Relaxed structures from a DFT study of the aqueous equilibrium [TaO(OH)4(H2O)]⁻ + C7H6O3 ⇌ [TaO(C7H4O3)(OH)2(H2O)]⁻ + 2 H2O; ligand, in any protonation state: salicylate

They can include metastable forms and fragments. Learned potentials proposed many of the starting structures.

A dissolved species (7 C, 8 H, 7 O and 1 Ta atoms, charge -1, singlet), relaxed in B3LYP-D4 in a continuum of water:
23
pbc="F F F"
Ta 1.011 1.522 -1.675
O -0.624 1.052 -0.561
C -0.866 0.301 0.508
C -2.205 -0.032 0.806
C -2.518 -0.814 1.912
C -1.503 -1.289 2.759
C -0.182 -0.962 2.48
C 0.165 -0.173 1.365
C 1.6 0.154 1.139
O 2.47 -0.169 1.962
O 1.924 0.797 0.051
H -2.988 0.341 0.142
H -3.563 -1.061 2.118
H -1.748 -1.906 3.626
H 0.62 -1.319 3.129
O -0.117 1.545 -3.294
O 1.123 3.272 -1.396
O 2.757 1.259 -2.57
O 0.967 -0.917 -2.039
H 0.479 -1.24 -2.814
H 0.645 -1.453 -1.295
H -0.521 0.734 -3.633
H 3.073 0.356 -2.721

A dissolved species (7 C, 6 H, 6 O and 1 Ta atoms, charge -1, singlet), relaxed in B3LYP-D4 in a continuum of water:
20
pbc="F F F"
Ta 0.252 -2.642 0.044
O -0.815 -0.99 -0.364
C -0.629 0.332 -0.349
C -1.724 1.161 -0.665
C -1.588 2.545 -0.669
C -0.355 3.141 -0.359
C 0.73 2.331 -0.049
C 0.621 0.926 -0.036
C 1.823 0.116 0.299
O 1.691 -1.183 0.36
O 2.92 0.647 0.516
H -2.678 0.688 -0.905
H -2.451 3.169 -0.915
H -0.249 4.228 -0.361
H 1.696 2.776 0.193
O 0.753 -3.307 -1.519
O -1.398 -3.628 0.41
O 1.25 -3.608 1.446
H 2.113 -3.294 1.751
H -1.961 -3.408 1.168

A dissolved species (7 C, 10 H, 8 O and 1 Ta atoms, charge -1, singlet), relaxed in B3LYP-D4 in a continuum of water:
26
pbc="F F F"
Ta 1.148 -1.598 2.245
O -0.103 -0.32 -3.506
C -0.695 0.62 -2.738
C -1.422 1.64 -3.372
C -2.045 2.627 -2.613
C -1.957 2.618 -1.212
C -1.238 1.608 -0.581
C -0.598 0.597 -1.323
C 0.169 -0.477 -0.639
O 0.225 -0.445 0.639
O 0.73 -1.372 -1.333
H -1.484 1.641 -4.462
H -2.607 3.416 -3.119
H -2.448 3.395 -0.622
H -1.158 1.584 0.506
O 1.648 -2.785 0.773
O 1.987 -2.719 3.614
O 0.446 -0.09 3.373
O -0.597 -2.435 2.612
O 2.775 -0.492 2.012
H 1.425 -2.478 -0.136
H 2.969 0.316 2.506
H 0.356 -0.945 -2.877
H 2.939 -2.642 3.774
H -1.295 -2.06 3.167
H 0.833 0.795 3.312

A dissolved species (7 C, 8 H, 7 O and 1 Ta atoms, charge -1, singlet), relaxed in B3LYP-D4 in a continuum of water:
23
pbc="F F F"
Ta -1.578 2.653 -0.796
O -0.487 -1.452 1.996
C 0.463 -1.693 1.07
C 1.272 -2.83 1.225
C 2.263 -3.113 0.29
C 2.471 -2.275 -0.818
C 1.674 -1.148 -0.977
C 0.664 -0.838 -0.045
C -0.173 0.357 -0.222
O -0.011 1.144 -1.22
O -1.088 0.647 0.616
H 1.105 -3.478 2.088
H 2.885 -4.002 0.425
H 3.252 -2.506 -1.545
H 1.82 -0.483 -1.829
O -0.249 3.409 0.468
O -2.829 1.339 -1.586
O -3.079 3.422 0.245
O -1.307 3.723 -2.185
H -0.957 -0.619 1.73
H -3.121 0.557 -1.095
H -2.883 4.173 0.824
H -0.108 3.013 1.34

A dissolved species (7 C, 8 H, 7 O and 1 Ta atoms, charge -1, singlet), relaxed in B3LYP-D4 in a continuum of water:
23
pbc="F F F"
Ta 0.808 -0.969 -1.786
O 0.93 0.41 -0.346
C 0.254 0.778 0.745
C 0.68 1.93 1.435
C 0.011 2.36 2.577
C -1.098 1.649 3.06
C -1.521 0.509 2.385
C -0.865 0.051 1.227
C -1.365 -1.183 0.554
O -0.769 -1.575 -0.534
O -2.323 -1.819 1.02
H 1.545 2.474 1.05
H 0.357 3.257 3.098
H -1.624 1.986 3.956
H -2.381 -0.056 2.749
O -0.461 0.128 -2.822
O 2.021 -2.258 -0.945
O 2.345 -0.175 -2.727
O 0.32 -2.476 -2.987
H -0.446 -2.397 -3.573
H 2.207 0.62 -3.262
H -0.845 -0.072 -3.686
H 2.221 -3.172 -1.189

A dissolved species (7 C, 10 H, 8 O and 1 Ta atoms, charge -1, singlet), relaxed in B3LYP-D4 in a continuum of water:
26
pbc="F F F"
Ta 1.487 -1.486 2.153
O -2.563 -0.803 -2.253
C -1.939 0.382 -2.083
C -2.32 1.462 -2.896
C -1.697 2.698 -2.75
C -0.686 2.885 -1.793
C -0.308 1.818 -0.986
C -0.92 0.556 -1.112
C -0.507 -0.577 -0.243
O 0.41 -0.358 0.621
O -1.068 -1.701 -0.386
H -3.106 1.308 -3.638
H -2.003 3.53 -3.39
H -0.202 3.857 -1.684
H 0.475 1.942 -0.238
O 0.352 -2.94 1.536
O 2.472 -2.451 3.538
O 2.342 0.29 2.353
O 0.117 -0.945 3.499
O 2.856 -1.943 0.771
H -0.285 -2.742 0.81
H 3.622 -1.368 0.636
H -2.154 -1.43 -1.594
H 3.288 -2.918 3.307
H 0.219 -0.128 4.007
H 2.12 1.063 1.816

A dissolved species (7 C, 6 H, 6 O and 1 Ta atoms, charge -1, singlet), relaxed in B3LYP-D4 in a continuum of water:
20
pbc="F F F"
Ta 0.088 2.53 -0.693
O -0.613 0.663 -0.92
C -0.487 -0.523 -0.323
C -1.199 -1.616 -0.859
C -1.108 -2.876 -0.277
C -0.305 -3.081 0.857
C 0.399 -2.008 1.391
C 0.327 -0.722 0.822
C 1.105 0.384 1.444
O 1.052 1.563 0.887
O 1.787 0.198 2.462
H -1.821 -1.446 -1.74
H -1.668 -3.709 -0.709
H -0.233 -4.07 1.313
H 1.027 -2.149 2.272
O -1.211 3.391 0.14
O -0.173 2.881 -2.599
O 1.681 3.691 -0.617
H -0.979 3.29 -2.948
H 2.332 3.608 0.094

A dissolved species (7 C, 8 H, 7 O and 1 Ta atoms, charge -1, singlet), relaxed in B3LYP-D4 in a continuum of water:
23
pbc="F F F"
Ta 0.528 0.469 3.063
O -1.457 1.529 -1.48
C -0.777 0.446 -1.91
C -0.872 0.094 -3.266
C -0.186 -1.017 -3.747
C 0.608 -1.801 -2.893
C 0.708 -1.456 -1.551
C 0.023 -0.336 -1.039
C 0.139 0.021 0.382
O -0.483 1.025 0.86
O 0.868 -0.661 1.183
H -1.49 0.707 -3.925
H -0.27 -1.279 -4.805
H 1.142 -2.671 -3.28
H 1.32 -2.049 -0.87
O 1.876 1.738 2.348
O 1.545 -0.523 4.118
O -1.204 -0.52 3.11
O -0.226 1.919 4.181
H -1.279 1.627 -0.51
H -1.209 -1.348 3.612
H -0.969 1.703 4.763
H 1.665 2.38 1.655

A dissolved species with 12 outer waters (7 C, 32 H, 19 O and 1 Ta atoms, charge -1, singlet), relaxed in B3LYP-D4 in a continuum of water:
59
pbc="F F F"
Ta 0.102 0.775 -0.221
O 0.564 2.124 1.168
C 0.009 2.628 2.273
C 0.629 3.734 2.885
C 0.081 4.312 4.026
C -1.101 3.802 4.584
C -1.718 2.708 3.986
C -1.182 2.098 2.836
C -1.87 0.905 2.271
O -1.296 0.262 1.298
O -2.959 0.515 2.729
H 1.544 4.126 2.437
H 0.577 5.171 4.485
H -1.532 4.256 5.478
H -2.635 2.296 4.411
O -1.304 2 -0.931
O 1.283 -0.622 0.45
O 1.447 1.449 -1.49
O -0.797 -0.626 -1.296
H -1.727 -0.473 -1.569
H 1.178 2.211 -2.056
H -2.144 1.624 -1.264
H 1.165 -1.602 0.396
O 3.757 -3.573 0.604
H 3.948 -2.648 0.312
H 4.224 -4.14 -0.028
O -4.481 -0.658 0.683
H -3.946 -0.29 1.423
H -4.213 -1.607 0.629
O 0.783 -2.456 -2.481
H 1.577 -1.898 -2.644
H 0.126 -1.809 -2.112
O 0.102 3.551 -2.716
H -0.177 3.381 -3.628
H -0.571 3.098 -2.152
O -1.22 -2.575 1.641
H -1.238 -1.604 1.513
H -0.428 -2.881 1.151
O 3.966 -0.912 -0.133
H 3.829 -0.899 -1.105
H 3.054 -0.733 0.197
O 1.043 -3.343 0.133
H 1.993 -3.541 0.317
H 0.99 -3.191 -0.84
O -3.404 0.296 -1.612
H -4.056 0.23 -2.325
H -3.857 -0.03 -0.787
O 3.957 2.018 -0.293
H 4.202 1.088 -0.127
H 3.071 1.93 -0.705
O -0.127 -3.671 -4.766
H -0.244 -2.973 -5.427
H 0.199 -3.2 -3.96
O -3.582 -3.282 0.509
H -3.426 -3.504 -0.422
H -2.682 -3.093 0.882
O 2.87 -0.603 -2.698
H 2.378 0.189 -2.372
H 3.267 -0.34 -3.542

A dissolved species with 12 outer waters (7 C, 32 H, 19 O and 1 Ta atoms, charge -1, singlet), relaxed in B3LYP-D4 in a continuum of water:
59
pbc="F F F"
Ta 0.722 0.212 0.307
O 0.578 1.694 1.66
C -0.329 2.083 2.555
C -0.261 3.402 3.049
C -1.188 3.86 3.98
C -2.205 3.013 4.448
C -2.274 1.708 3.973
C -1.353 1.219 3.027
C -1.476 -0.187 2.561
O -0.687 -0.596 1.617
O -2.316 -0.959 3.062
H 0.536 4.05 2.68
H -1.119 4.887 4.346
H -2.933 3.373 5.177
H -3.057 1.036 4.328
O -0.87 1.068 -0.629
O 2.043 -0.934 1.171
O 2.028 1.278 -0.648
O 0.451 -1.241 -1.02
H -0.088 -0.999 -1.809
H 1.964 2.271 -0.712
H -0.945 0.847 -1.581
H 1.922 -1.892 1.413
O -1.031 3.744 -0.401
H -1.266 3.948 0.517
H -1.028 2.749 -0.45
O -3.032 -2.684 1.007
H -2.187 -3.038 0.646
H -2.764 -2.189 1.815
O -0.917 -0.122 -3.139
H -0.251 -0.295 -3.845
H -1.75 -0.601 -3.343
O 3.684 -4.207 -0.279
H 3.869 -3.261 -0.512
H 3.284 -4.589 -1.074
O 3.146 0.02 -2.791
H 2.733 0.558 -2.067
H 3.861 0.573 -3.142
O -0.573 -3.525 -0.018
H -0.209 -2.705 -0.451
H -0.596 -4.2 -0.713
O 1.712 -3.592 1.594
H 2.405 -3.899 0.963
H 0.872 -3.686 1.092
O -3.337 -0.354 -0.492
H -3.221 -1.177 0.042
H -2.481 0.125 -0.419
O 4.133 -1.538 -0.611
H 3.872 -1.104 -1.451
H 3.445 -1.244 0.029
O -3.44 -1.231 -3.085
H -3.476 -2.199 -3.056
H -3.448 -0.946 -2.133
O 1.266 -0.555 -4.743
H 1.96 -0.325 -4.076
H 1.394 0.077 -5.466
O 1.679 3.946 -0.716
H 0.692 3.969 -0.614
H 1.856 4.366 -1.571

A dissolved species with 12 outer waters (7 C, 32 H, 19 O and 1 Ta atoms, charge -1, singlet), relaxed in B3LYP-D4 in a continuum of water:
59
pbc="F F F"
Ta -0.849 0.983 -0.28
O -2.118 0.751 1.271
C -2.141 -0.02 2.355
C -3.381 -0.256 2.985
C -3.461 -1.048 4.124
C -2.305 -1.625 4.675
C -1.077 -1.39 4.069
C -0.967 -0.596 2.911
C 0.377 -0.36 2.323
O 1.41 -0.725 2.919
O 0.457 0.243 1.179
H -4.275 0.198 2.55
H -4.434 -1.222 4.591
H -2.369 -2.25 5.569
H -0.167 -1.826 4.485
O -2.268 1.108 -1.613
O -0.508 2.732 -0.095
O 0.667 0.507 -1.508
O -1.333 -1.324 -0.468
H -1.448 -1.625 -1.401
H -0.653 -1.937 -0.096
H -2.851 0.37 -1.919
H 1.297 -0.206 -1.244
O 2.518 2.456 -1.846
H 3.107 2.132 -2.543
H 1.811 1.762 -1.764
O 0.63 -3.082 0.184
H 0.826 -3.406 1.076
H 1.406 -2.528 -0.092
O 1.577 6.289 1.576
H 1.878 6.586 2.447
H 1.478 5.307 1.667
O 1.292 3.575 1.788
H 2.128 3.174 1.461
H 0.616 3.287 1.127
O 2.516 -1.396 -0.733
H 3.175 -1.715 -1.368
H 3.026 -0.989 0.024
O -1.511 -2.276 -3.068
H -0.864 -1.671 -3.501
H -1.02 -3.098 -2.822
O 3.565 2.396 0.655
H 4.382 2.917 0.694
H 3.264 2.435 -0.292
O -0.206 -4.477 -2.053
H 0.149 -4.075 -1.224
H 0.575 -4.788 -2.536
O 3.667 -0.274 1.406
H 2.879 -0.394 1.993
H 3.671 0.685 1.177
O -3.844 -0.891 -2.647
H -3.111 -1.522 -2.83
H -4.391 -1.329 -1.978
O 0.134 -0.286 -4.027
H 0.384 0.03 -3.116
H 0.971 -0.452 -4.486
O -1.531 2.025 -4.156
H -0.913 1.287 -4.334
H -1.834 1.825 -3.242

A dissolved species with 12 outer waters (7 C, 32 H, 19 O and 1 Ta atoms, charge -1, singlet), relaxed in B3LYP-D4 in a continuum of water:
59
pbc="F F F"
Ta -0.572 0.669 -0.48
O -2.339 0.589 0.507
C -2.79 0.039 1.628
C -4.182 0.03 1.859
C -4.709 -0.537 3.013
C -3.864 -1.114 3.976
C -2.492 -1.104 3.764
C -1.927 -0.53 2.606
C -0.455 -0.528 2.451
O 0.291 -0.973 3.354
O 0.068 -0.057 1.366
H -4.832 0.476 1.103
H -5.792 -0.535 3.167
H -4.28 -1.566 4.879
H -1.823 -1.551 4.501
O -1.465 0.781 -2.219
O -0.193 2.413 -0.183
O 1.187 0.114 -1.171
O -1.014 -1.648 -0.669
H -1.208 -1.894 -1.604
H -0.239 -2.205 -0.399
H -1.638 -0.035 -2.736
H 1.215 -0.541 -1.907
O 2.394 0.908 -4.438
H 2.836 1.24 -3.628
H 1.522 1.375 -4.411
O 0.145 -0.181 6.011
H 0.149 -0.482 5.075
H -0.796 -0.108 6.232
O -1.059 3.343 2.285
H -0.241 3.497 2.782
H -0.753 3.02 1.406
O -1.322 -1.747 -3.378
H -1.717 -2.355 -4.02
H -0.349 -1.718 -3.563
O 1.066 3.895 -2.074
H 1.02 4.847 -1.907
H 0.567 3.458 -1.336
O 2.845 -3.337 -2.164
H 2.293 -3.289 -1.346
H 3.728 -3.048 -1.887
O 1.347 -1.449 -3.466
H 2.003 -2.107 -3.135
H 1.831 -0.702 -3.895
O 2.491 -1.996 2.087
H 1.766 -1.588 2.623
H 2.912 -2.641 2.675
O 0.005 2.289 -4.09
H 0.37 2.982 -3.496
H -0.539 1.741 -3.48
O 3.1 1.932 -1.833
H 2.555 2.733 -1.975
H 2.434 1.255 -1.548
O 1.161 -3.151 0.027
H 0.895 -4.034 0.326
H 1.653 -2.751 0.795
O 2.374 2.739 1.017
H 1.457 2.64 0.683
H 2.911 2.497 0.242
